DFT results

NbV2Al3 in C2/m, monoclinic was studied in DFT (PBEsol), where its polycrystalline longitudinal sound velocity equals 6.891 km s⁻¹, its S-wave velocity of the polycrystalline material equals 3.661 km s⁻¹ and its Debye temperature ΘD from the average sound velocity equals 496.9 K.

Within PET-OMat-S (machine-learned potential), Ga2Al2PSbAs2 in Fmm2 is found to have a polycrystalline longitudinal sound velocity of 5.146 km s⁻¹, a S-wave velocity of the polycrystalline material of 2.992 km s⁻¹ and a Debye temperature ΘD from the average sound velocity of 341.0 K.

Within DFT (PBEsol), CaCo3B in Pm-3m, cubic is found to have a polycrystalline longitudinal sound velocity of 6.301 km s⁻¹, a S-wave velocity of the polycrystalline material of 3.365 km s⁻¹ and a Debye temperature ΘD from the average sound velocity of 489.0 K.

Sr2MgSe3 in Immm, orthorhombic was studied in DFT (PBEsol), where its polycrystalline longitudinal sound velocity equals 4.406 km s⁻¹, its S-wave velocity of the polycrystalline material equals 2.529 km s⁻¹ and its Debye temperature ΘD from the average sound velocity equals 279.6 K.

Within hybrid DFT (HSE06), NbVB8 in C2/m, monoclinic is found to have a polycrystalline longitudinal sound velocity of 11.00 km s⁻¹, a S-wave velocity of the polycrystalline material of 6.882 km s⁻¹ and a Debye temperature ΘD from the average sound velocity of 1111 K.

Within MACE-MPA-0 (machine-learned potential), GaAl3AsP2Sb in Amm2, orthorhombic is found to have a polycrystalline longitudinal sound velocity of 5.883 km s⁻¹, a S-wave velocity of the polycrystalline material of 3.189 km s⁻¹ and a Debye temperature ΘD from the average sound velocity of 370.4 K.

MoPd2Ir in Cmcm was studied in SOGGA11, where its polycrystalline longitudinal sound velocity equals 4.932 km s⁻¹, its S-wave velocity of the polycrystalline material equals 2.401 km s⁻¹ and its Debye temperature ΘD from the average sound velocity equals 326.6 K.

Within DFT (PBEsol), HfVC in Fmmm is found to have a polycrystalline longitudinal sound velocity of 5.758 km s⁻¹, a S-wave velocity of the polycrystalline material of 3.236 km s⁻¹ and a Debye temperature ΘD from the average sound velocity of 468.9 K.

LaY3Ag4Te8 in P1, triclinic was studied in DFT (PBEsol), where its polycrystalline longitudinal sound velocity equals 3.281 km s⁻¹, its S-wave velocity of the polycrystalline material equals 1.749 km s⁻¹ and its Debye temperature ΘD from the average sound velocity equals 189.4 K.

Within SevenNet-l3i5 (machine-learned potential), La3YO in Pm-3m, cubic is found to have a polycrystalline longitudinal sound velocity of 3.475 km s⁻¹, a S-wave velocity of the polycrystalline material of 1.583 km s⁻¹ and a Debye temperature ΘD from the average sound velocity of 174.6 K.

La4Sn3Ge in Cm, monoclinic was studied in DFT (PBEsol), where its polycrystalline longitudinal sound velocity equals 4.006 km s⁻¹, its S-wave velocity of the polycrystalline material equals 2.245 km s⁻¹ and its Debye temperature ΘD from the average sound velocity equals 240.1 K.

Within DFT (PBEsol), NbHfTaC3 in Imm2, orthorhombic is found to have a polycrystalline longitudinal sound velocity of 7.093 km s⁻¹, a S-wave velocity of the polycrystalline material of 4.307 km s⁻¹ and a Debye temperature ΘD from the average sound velocity of 630.6 K.